DFT results

formula	space group	case	theory	remark	result	observed
wulfenite (MoO4Pb)	-	(001) slab, thickness t = 15.4 Å	PET-OMAD-S (machine-learned potential)	-	surface formation energy 0.3 J m⁻²	-
Ta2V	#139	neutral vacant Ta site (Va_{Ta}), 27-atom supercell	PBEsol	-	DOS within ~0.4 eV of E_F 1.377 states/eV per atom	-
body-centered tetragonal In	-	substitutional Mg atom (MgIn), 1 out of 27	r2SCAN	-	DOS within ~0.4 eV of E_F 0.423 states/eV per atom	-
GaInSSe	#160	Pb atom occupying an In lattice site (PbIn), 1 out of 7	PBEsol+D3(BJ)	doubtful	net magnetic moment of the simulation cell (spin only) 0.474 Bohr magnetons; largest local spin magnetic moment μ_spin 0.065 Bohr magnetons	-
CdI2-type Se2Sn	-	atomically thin sheet, 2L	HSE03	-	calculated smallest direct gap 1.415 eV	bulk Se2Sn (CdI2 type, P-3m1): smallest direct gap = 1.97 eV (single crystal, 77 K, allowed direct transitions, optical absorption edge)
Hf2SnSiO8	P-1	-	PBEsol	-	heat of formation -2.8 eV/atom	-
Hf3S2Se2Te2	#5	-	PET-OMat-S (machine-learned potential)	doubtful: it includes the strain energy of another functional's geometry	heat of formation -1.2 eV/atom	-
HfSiO4	P21	Al substituting for Si (site 1 of 2), 1 in 4	PBEsol	-	ΔE_sub 2.6 eV	-
Sb4Se3Te3	C2/m	-	PBEsol	-	G_VRH 21.18 GPa; Young's modulus (Voigt–Reuss–Hill average) 52.70 GPa; isotropic Poisson ratio (VRH) 0.244; isotropic aggregate V_P 3.160 km/s; polycrystalline transverse sound velocity 1.839 km/s; θ_D from elastic constants 196.9 K	-
BaNCSCl	P21/m	(010) surface, 9.1 Å film	PBEsol	-	calculated band-gap energy 4.0 eV	-
Pb4S3Se	#65	biaxially strained by +1.5% in the (001) plane ({110} in cubic notation)	PBE	-	a-axis lattice constant 8.703 Å; lattice parameter b 12.31 Å; cell parameter along the c axis 4.240 Å	-
NbSe8W3	#25	neutral vacant Se site (VSe) (site 4 of 4), relative to the pure elements, supercell of 24 atoms	r²SCAN+rVV10	-	formation energy E_f 2.9 eV	-